DFT results

formula & space group & functional & result \\
\hline
AlCdCl₄ & P1̄ & r2SCAN+rVV10 & elastic constant (C44) 4.7 GPa; elastic constant (C55) 4.4 GPa; elastic constant (C66) 7.4 GPa; elastic constant (C14) 0.1 GPa; elastic constant (C15) -2.0 GPa; elastic constant (C16) 0.2 GPa \\
Pd₃Ta₄Te₁₆ & C2/m & r2SCAN+rVV10 & states at the Fermi level per eV per atom of its element (Pd 4d) 0.41; states at the Fermi level per eV per atom of its element (Ta 5d) 0.38; states at the Fermi level per eV per atom of its element (Te 5s) 0.016; states at the Fermi level per eV per atom of its element (Te 5p) 0.33 \\
Hf₂ZnCaN₄ & Cmcm & r2SCAN & calculated least direct gap 1.25 eV; calculated band gap with spin-orbit coupling 0.99 eV \\
CuNi₃ & Cmmm & r2SCAN & absorption of a small sphere in water (400 to 700 nm) 17 μm²/μm³; absorption of a small sphere in water (700 to 1350 nm) 3.6 μm²/μm³ \\
ordered Sr₀.₅Ca₀.₅Se & P4/nmm & r2SCAN+rVV10 & nearest neighbours (Ca–Se) 2.92 Å; nearest neighbours (Sr–Se) 3.05 Å \\
K₂(H₆TeO₆)(NO₃)₂·2H₂O & P2₁/c & r2SCAN & calculated least direct gap 3.95 eV; calculated band gap with spin-orbit coupling 3.95 eV \\
YCu8Zn4 & I4/mmm & r2SCAN & mean Bader charge (Y) 1.76 e; mean Bader charge (Cu) -0.21 e; mean Bader charge (Zn) -0.02 e \\
Al₆GaZn & P4/mmm & r2SCAN & permittivity at 633 nm (ε1) -55; permittivity at 633 nm (ε2) 40 \\